At the LDA level, a sheet of PbSnSe2 (two layers, turned 180°, Pb over Sn) (remark: doubtful) shows a work function of 5.5 eV.